Computed values

At the G0W0@ωB97X-D3(BJ)//ωB97X-D3(BJ) level, gaseous SiMe3(vinyl) (name: vinyltrimethylsilane) shows a negative of the energy of occupied level 1 relative to vacuum, counted from the highest, degenerate levels grouped of 10.0 eV, a negative of the energy of occupied level 2 relative to vacuum, counted from the highest, degenerate levels grouped of 10.9 eV, a negative of the energy of occupied level 3 relative to vacuum, counted from the highest, degenerate levels grouped of 11.2 eV, a negative of the energy of occupied level 4 relative to vacuum, counted from the highest, degenerate levels grouped of 13.6 eV, a negative of the energy of occupied level 5 relative to vacuum, counted from the highest, degenerate levels grouped of 13.8 eV and a negative of the energy of occupied level 6 relative to vacuum, counted from the highest, degenerate levels grouped of 14.3 eV.
According to TASK, C_Si near the 4H-SiC(0001)/Al2O3 interface (in 4H-SiC, 0.6 Å from C-face Al2O3/4H-SiC(000-1) interface 2, site coordinated by 4 C) (remark: one site in one model; includes a wider rearrangement of the stack; not converged with the cell's size; the same calculation in HSE06 missed its lab check) has a (-1/-2) charge transition level above the VBM of 4H-SiC of 2.70 eV.
According to DD-PBE0 on HSE06 geometries, a P-on-Ga antisite in gallium phosphide (GaP) (charge -1, spin 1/2, about C3v symmetry, nucleus: Ga with 4 P at 2.32 to 2.38 Å, 4.66 Å from the atom with the most spin, mean of 3 alike) has a Voronoi atomic spin population ρ of 0.003 electrons.
According to HSE06, a substitutional Ge impurity at the P site in InAl3P4 (space group P-43m) (atomically ordered alloy) (remark: not checked against measurements) has a highest stable charge state of 1 e and a lower end of the stable charge-state range of -1 e.
According to HSE06 on r2SCAN geometries, a Ga atom (bonded to 4 O; 3.23 Å from the defect) at an O vacancy holding one H (charge -1; as H on metal; the missing O was bonded to 3 In and 1 Zn; nearest metals In at 1.8 Å, In at 2.1 Å, Zn at 2.2 Å, In at 2.3 Å and Ga at 3.2 Å) in In-Ga-Zn oxide (amorphous, 2:1:1 metal atomic ratio) (remark: such values missed their lab check; a learned potential made the glass; it may ionize in a larger cell; metals trap two of the electrons, and in HSE06 such forms are almost never as stable as charge +1) has a ⁷¹Ga NMR quadrupolar coupling parameter C_Q of 14.1 MHz.
According to r²SCAN, interstitial oxygen in amorphous indium zinc oxide (In:Zn = 2:1) (at a site where it rests at charge 0 as a peroxide ion, with O bonded to In at 2.16 Å, In at 2.36 Å, In at 2.43 Å, In at 2.57 Å, and O bonded to In at 2.20 Å, In at 2.31 Å, Fermi level at the conduction band minimum, against ½O2) (remark: a learned potential made the glass; not checked against measurements, and a related check on crystals missed; one site in one model) has a defect formation energy, q = -2 of -0.30 eV.
According to r2SCAN+rVV10//rev-vdW-DF2, H2* → 2 H* on the Si-terminated (110) surface of Mo5Si3 (remark: the same calculation in rev-vdW-DF2 missed its lab check; the path may rise further; probably too high; only an estimate, as no saddle converged) has an energy barrier for the surface reaction from the adsorbed initial state of 0.11 eV and a saddle-point energy with respect to the gaseous reactant of 0.06 eV.
At the r2SCAN+rVV10//rev-vdW-DF2 level, O2* → 2 O* over MeCp-covered Rh(211) at a MeCp density of 1.7 nm⁻² (surface cell area 1.78 nm²) (remark: the same calculation in rev-vdW-DF2 missed its lab check on clean surfaces' barriers; the layer rearranges into a lower form than its reference; it may split as it lands; the layer has a lower arrangement that the search missed; counts from the reactant's rearranged layer; the top may be too high, as its layer is in a higher form than the reactant's; the slab's lower magnetic state isn't used) shows an energy barrier for the surface reaction from the adsorbed initial state of 0.27 eV.
According to LAK on r2SCAN geometries, an H atom (of a hydroxyl; nearest O at 0.986 and 1.74 Å; its O has Ga at 2.00 Å (which has 3 O), Zn at 2.07 Å (5 O), Zn at 2.23 Å (4 O)) at interstitial H (charge -1; as a hydroxyl; nearest metals Zn at 2.4 Å, Ga at 2.4 Å, Ga at 2.4 Å, Zn at 2.5 Å and Ga at 2.6 Å) in non-crystalline Ga-Zn oxide of metal composition Ga:Zn = 2:1 (remark: such values missed their lab check, which had only other elements; a learned potential made the glass; metals trap two of the electrons; includes a lasting rearrangement of the glass) has a ²H C_Q of 0.223 MHz and an electric-field-gradient (EFG) asymmetry η of 0.10.
At the binary-encounter-Bethe (BEB) theory on G0W0 levels//ωB97X-D3(BJ) level, gaseous SiMe3(SMe) (name: (methanethiolato)trimethylsilane) (remark: not checked against measurements) shows a total ionisation cross section σ_ion for 10 eV electrons of 0.255 Å², a total ionisation cross section σ_ion for 12 eV electrons of 1.12 Å², a total ionisation cross section σ_ion for 15 eV electrons of 3.29 Å², a total ionisation cross section σ_ion for 20 eV electrons of 8.28 Å², a total ionisation cross section σ_ion for 30 eV electrons of 15.0 Å² and a total ionisation cross section σ_ion for 50 eV electrons of 19.9 Å².
At the RPBE//r2SCAN+rVV10 level, the etch step *PH2 + *PH → *P + PH3(g) (PH3 forming from PH2 and a neighbouring PH; once the site has reacted with 3 HCl) on clean InP(110) surface (1.47 nm² surface cell) (remark: not checked against measurements; a higher saddle may lie on the way; the initial surface may have a lower form; the reference surface relaxed to a lower form; the saddle covers only a later part of the step; the saddle covers only part of the step) shows an Ea,rev (from the adsorbed products) of 0.28 eV.
According to r²SCAN, an O vacancy with added Cl near the interface of Al2O3 on As-terminated In0.5Ga0.5As(001) (1.0 Å into the amorphous Al2O3 from interface 1, the upper As-terminated (001) face of In0.5Ga0.5As against Al2O3) (remark: one site in one model; includes a wider rearrangement of the stack; not checked against measurements) has an Eb(Cl) at constant q = 0 (vs. free Cl atom, Eb > 0 means bound) of 1.87 eV, an E_bind(Cl) (relative to the isolated atom, εF at the VBM of In0.5Ga0.5As, positive if exothermic) of 2.49 eV, an Eb vs. free Cl atom (EF = Ev + Eg/2 in In0.5Ga0.5As, > 0 if bound) of 2.40 eV and an Eb vs. free Cl atom (EF = Ec of In0.5Ga0.5As, > 0 if bound) of 2.30 eV.
At the ωB97M-V//ωB97X-D3(BJ) level, the gas-phase dissociation SiCl2(NMe2)⁺ → SiCl2 + NMe2⁺ (rearranged) (remark: not checked against measurements) shows a ΔE of dissociation at 0 K of 1.31 eV.
According to rev-vdW-DF2, a 6-atom Ti cluster on monolayer MoSe2 (lowest form found, unreacted with the surface) (remark: the same calculation in r2SCAN+rVV10 missed its lab check; rests on an intact structure that is metastable against reacting with the surface) has an energy gain per atom on clustering of isolated adatoms (positive if clustering is favourable) of 1.53 eV, a binding energy of one atom to the rest of the adsorbed cluster, relative to an isolated adatom (positive if bound) of 2.19 eV, a formation energy per metal atom (reference: bulk metal) of 1.67 eV, a per-atom atomization energy of the supported cluster, to free atoms and the bare surface of 3.71 eV, a binding energy relative to separate adsorbed clusters of 4 and 2 atoms (positive if bound) of 2.59 eV and a binding energy relative to separate adsorbed clusters of 3 and 3 atoms (positive if bound) of 0.95 eV.
At the HSE06 level, a substitutional Cr impurity at the Ti site in antiferrodistortive strontium titanate (charge +1, spin 1/2, about C1 symmetry, nucleus: O with 1 Ti at 1.83 Å, 1 Cr at 2.11 Å and 3 Sr at 2.67 to 2.78 Å, 2.11 Å from the atom with the most spin) (remark: some of the distortion may be the host's own) shows an isotropic ¹⁷O HFCC of -1.47 MHz, an anisotropic part b of the ¹⁷O hyperfine interaction (A∥ = a_iso + 2b) of -1.75 MHz, an eQV_zz/h at the ¹⁷O nucleus of -1.95 MHz, an EFG asymmetry (Vxx − Vyy)/Vzz of 0.13, a Voronoi atomic spin population ρ of 0.008 electrons and a site-projected net spin of p character (PAW sphere) of 0.002 electrons.
At the CCSD(T)//ωB97X-D3(BJ) level, MoO2Cl(AsH3)⁺ formation from gas-phase MoO2Cl2(AsH3) (e⁻ + MoO2Cl2(AsH3) → MoO2Cl(AsH3)⁺ + Cl + 2e⁻) (remark: not checked against measurements; some of this molecule's thresholds have a large triples correction) shows a thermochemical onset at 0 K of 10.89 eV.
At the r2SCAN molecular dynamics level, the recoil ejection of Cl from the surface of hydrogen-terminated silicon (110) surface (one H per topmost atom) after uptake of 3.2 HCl per square nanometer (outermost Cl atom with 1 Cl-Si bond to the surface, 5.304 eV recoil along the outward surface normal, 1.25 nm² cell, 0 K, single trajectory) shows a PE gain (t = 9.88 fs) of 0.70 eV, a PE gain (t = 21.43 fs) of 1.73 eV, a PE gain (t = 34.54 fs) of 2.55 eV, a PE gain (t = 52.14 fs) of 3.34 eV, a PE gain (t = 159.94 fs) of 4.80 eV and a PE gain (t = 222.37 fs) of 3.99 eV.
At the rev-vdW-DF2 level, an ordered monolayer of C6H6O (R-OH → RO* + ½ H2, R = phenyl) on pristine Au(111) (packing density 4.58 molecules/nm², 2 per supercell) (remark: without the herringbone reconstruction) shows a mean molecule–substrate bond count of 2 per molecule and a mean bonding distance between oxygen in the molecule and gold in the surface of 2.34 Å.
According to HSE06 on r2SCAN geometries, an O atom (bonded to 4 In; 3.63 Å from the defect) at an O vacancy holding two H (charge +2; as one H on metal and a hydroxyl; the missing O was bonded to 3 In; nearest metals In at 2.0 Å, In at 2.3 Å, In at 2.7 Å, Zn at 2.8 Å and In at 3.5 Å) in non-crystalline In-Zn oxide of metal composition In:Zn = 5:1 (remark: such values missed their lab check; a learned potential made the glass) has a ¹⁷O C_Q of 2.53 MHz.
At the LDA + Kubo-Greenwood on PBEsol geometries level, O atoms randomly occupying interstitial sites in vanadium disilicide (VSi2) (space group P6222) (concentration of 3.2 per 100 lattice sites, magnetic moments initialized parallel, no lattice vibrations, isotropic average) (remark: not checked against measurements; the host has few or slow carriers, so it may be off severalfold; the interstitials may not be on their most stable site; another site could change it twofold or more) shows a spin-up residual resistivity (spin parallel to the initial moments) of 270 uOhm cm and a ρ0↓ (↓ = spin antiparallel to the starting moments) of 270 uOhm cm.
At the ωB97M-V/C-PCM//B3LYP-D4 level, Si-C bond cleavage of the SiF3-CH2OH cluster by F⁻ in aqueous solution (pristine or plasma-exposed low-k film model) (extra explicit waters: 3, etchant: 1 M, mechanism: associative) (remark: this method missed its lab check) shows a reactant-complex free energy at 25 °C, referenced to the free reactants of 25.9 kJ mol⁻¹, a Gibbs free energy of the first intermediate (adduct) relative to the separated reactants at 25 °C of -34.9 kJ mol⁻¹, a Gibbs free energy of TS2 (Si–O bond formation) relative to the separated reactants at 25 °C of -17.0 kJ mol⁻¹, a Gibbs energy ΔG of the 2nd intermediate (addition complex) relative to the infinitely separated reactants at 25 °C of -19.4 kJ mol⁻¹, a free energy of transition state 3 relative to the isolated reactants, Si-C rupture and H transfer, 25 °C of 86.8 kJ mol⁻¹ and a product-complex free energy at 25 °C, referenced to the free reactants of -149.7 kJ mol⁻¹.
At the PBEsol on HSE06 geometries level, a defect pair of a substitutional Al impurity at the Ge site and a substitutional P impurity at the Ge site in alpha-quartz germanium dioxide (charge +1, spin 1/2, about C1 symmetry, nucleus: O with 1 Ge at 1.83 Å and 1 Al at 1.85 Å, with the most spin) (remark: HSE06, which gave the structure, may spread the hole too far) shows an isotropic ¹⁷O HFCC of -19.1 MHz, an anisotropic part b of the ¹⁷O hyperfine interaction (A∥ = a_iso + 2b) of -79.6 MHz, an eQV_zz/h at the ¹⁷O nucleus of -6.26 MHz and a Voronoi atomic spin population ρ of 0.539 electrons.
At the transition-state theory on RPBE//r2SCAN+rVV10 level, the reaction N-SiHCl2* + NH2 → N-SiHCl(NH2)* + Cl (ligand's substitution by a radical; following N-H* + SiHCl3 → N-SiHCl2* + HCl; the grafted Si is bonded to one NH of the surface) on β-Si3N4(0001) with 6.0 surface NH2 and 6.0 surface NH species per square nanometre (1.50 nm² surface cell) (remark: not checked against measurements; a barrierless path may exist; a higher saddle may lie on the way; a lower path may exist; an electron probably moves on adsorption; the surface has already gained unpaired spins) shows a log10 of the surface reaction rate constant in s⁻¹, starting from the adsorbed state, at 100 °C of 0.8, a log10 of the surface reaction rate constant in s⁻¹, starting from the adsorbed state, at 200 °C of 3.5, a log10 of the surface reaction rate constant in s⁻¹, starting from the adsorbed state, at 300 °C of 5.3 and a log10 of the surface reaction rate constant in s⁻¹, starting from the adsorbed state, at 400 °C of 6.5.
At the rev-vdW-DF2//r2SCAN+rVV10 level, the reaction Hf(NMe2)4 → Hf(NMe2)3* + NMe2* (dissociative adsorption) on bare Pt(111) surface (1.07 nm² surface cell) (remark: r2SCAN+rVV10 missed its lab check on barriers; a higher saddle may lie on the way; crowded by its periodic images; its electronic state is in doubt; the saddle covers only a later part of the step; the saddle covers only part of the step) shows a reverse activation energy of 0.06 eV.
At the PBE0-D3(BJ) on r2SCAN+rVV10 geometries level, the reaction Ge-S + HCl → Ge-Cl + H-S of one molecule with one Ge-S bond in amorphous phase of GeS2 (single typical site: bond length 2.27 Å, Ge under attack with 4 S neighbors, departing S with 2 Ge neighbors and a bond angle of 82°) (remark: the same calculation in r2SCAN+rVV10 missed its lab check on reaction energies; a learned potential made the glass) shows an overall reaction energy from the free gas molecule and guest-free glass to the product (negative if downhill) of -0.09 eV.
At the LAK on r2SCAN geometries level, a Zn atom (bonded to 5 O at 1.97 to 2.19 Å) in In-Ga-Zn oxide (amorphous, 2:3:1 metal atomic ratio) (defect-free quenched configuration #6) (remark: such values missed their lab check; a learned potential made the glass) shows a ⁶⁷Zn NMR quadrupolar coupling parameter C_Q of 14.8 MHz.
At the r²SCAN level, an O atom (bonded to 1 In and 2 Ga; 2.75 Å from the defect) at interstitial H (charge -1; as a hydroxyl; nearest metals Ga at 2.6 Å, Ga at 2.7 Å, Ga at 2.8 Å, Ga at 2.9 Å and Ga at 3.0 Å) in non-crystalline In-Ga oxide of metal composition In:Ga = 1:5 (remark: such values missed their lab check; a learned potential made the glass; metals trap two of the electrons, and in HSE06 such forms are almost never as stable as charge +1; includes a lasting rearrangement of the glass) shows a ¹⁷O C_Q of 6.08 MHz and an electric-field-gradient (EFG) asymmetry η of 0.40.
At the HSE06 level, an O vacancy near the interface of HfO2/SiO2 on Si(001) (model 2) (2.0 Å into the amorphous HfO2 from interface 3, the second SiO2/HfO2 interface, bonded to 3 hafnium atoms) (remark: one site in one model; this method missed its lab check) shows an isotropic Hf-177 hyperfine coupling constant of the atom with the largest spin density, charge state +1 of 323.9 MHz.
According to HSE06 ΔSCF on r2SCAN geometries, a Zn atom (neighbours O at 1.86, 1.93, 2.15 and 2.16 Å; nearest metal Zn at 2.81 Å; 3.08 Å from the defect) at interstitial H (charge +1; as a hydroxyl; nearest metals Zn at 2.4 Å, Ga at 2.4 Å, Zn at 2.5 Å, Zn at 2.7 Å and Ga at 2.9 Å) in non-crystalline Ga-Zn oxide of metal composition Ga:Zn = 1:2 (remark: not checked against measurements; a learned potential made the glass; without the cell's charged background, about 0.2 eV higher per unit of positive charge) has a ΔEB(Zn 2p) with respect to the pristine-film Zn average of 0.30 eV.
At the optB86b-vdW on r2SCAN geometries level, Sb_i migration in zirconium carbide (ZrC) (space group Fm-3m) (remark: not checked against measurements) shows an activation energy for migration in three dimensions of 4.53 eV, a solution energy at the highest saddle point, relative to bulk Sb of 12.76 eV, a ΔE (true interstitial − most stable form, on a host atom's site) of 3.13 eV and a migration barrier for purely interstitial diffusion, without occupying a host lattice site of 1.40 eV.
At the HSE06 level, a defect pair of a substitutional P impurity at the Si site and a substitutional P impurity at the Si site in hafnium silicate (HfSiO4) (space group I41/amd) (+1 charge state, S = 1/2, symmetry close to C1) (remark: this charge is never the stable one) shows an integrated spin density summed over all Hf sites of 0.04 electrons, an integrated spin density summed over all O sites of 0.47 electrons, an integrated spin density summed over all P sites of 0.48 electrons and an integrated spin density summed over all Si sites of 0.01 electrons.
At the harmonic transition-state theory on r2SCAN+rVV10//rev-vdW-DF2 level, CH3OH* → CH2OH* + H* on Ru(10-15) precovered with 5.9 C2H5/nm² (surface cell area 1.35 nm²) (remark: the same calculation in rev-vdW-DF2 missed its lab check on clean surfaces' barriers; the layer has a lower arrangement that the search missed; the barrier may be too high, as the path starts above the reactants' lowest state; the layer rearranges into a higher form than its reference, and a lower one may exist; the search may have missed a lower arrangement of the layer) shows a log10 of the forward rate coefficient in s⁻¹ at 200 °C of 2.2, a log10 of the forward rate coefficient in s⁻¹ at 300 °C of 4.0, a log10 of the forward rate coefficient in s⁻¹ at 400 °C of 5.2 and a log10 of the reactive sticking coefficient at 300 °C, neglecting site blocking by the layer of -7.0.